[r²SCAN] TaNbZn in Cmmm: Re ε_r at 633 nm wavelength = 1.7, optical dielectric constant (imaginary part, 633 nm) = 28
[r²SCAN] ScNbH4 in P4/mmm: Re ε_r at 633 nm wavelength = 0.63, optical dielectric constant (imaginary part, 633 nm) = 13
[r²SCAN] Ti2TaSn in Cmcm: Re ε_r at 633 nm wavelength = 2.6, optical dielectric constant (imaginary part, 633 nm) = 20
[r2SCAN+rVV10] La4CoPdI2 in P2/m: Re ε_r at 633 nm wavelength = 4.3, optical dielectric constant (imaginary part, 633 nm) = 7.7
[r²SCAN] Y3Zn2Al in P4/mmm: Re ε_r at 633 nm wavelength = 2.4, optical dielectric constant (imaginary part, 633 nm) = 23
[r2SCAN+rVV10] CaY4Bi5 in Immm: Re ε_r at 633 nm wavelength = 5.1, optical dielectric constant (imaginary part, 633 nm) = 8.8
[r2SCAN+rVV10] SrLaPt in Pmmn: Re ε_r at 633 nm wavelength = -6.1, optical dielectric constant (imaginary part, 633 nm) = 10
[r²SCAN] Zr3RhPt2ZnAl2 in Amm2: Re ε_r at 633 nm wavelength = 6.3, optical dielectric constant (imaginary part, 633 nm) = 28
[r²SCAN] Pd3SnSb2 in P21/m: Re ε_r at 633 nm wavelength = -9.5, optical dielectric constant (imaginary part, 633 nm) = 19
[r²SCAN] ZnSn4 in I4/mmm: Re ε_r at 633 nm wavelength = -32, optical dielectric constant (imaginary part, 633 nm) = 11
[r²SCAN] Hf2ZrZn6 in P6/mmm: Re ε_r at 633 nm wavelength = -0.68, optical dielectric constant (imaginary part, 633 nm) = 15
[r²SCAN] Sr2Ir4AlSi3 in P-4m2: Re ε_r at 633 nm wavelength = -1.7, optical dielectric constant (imaginary part, 633 nm) = 16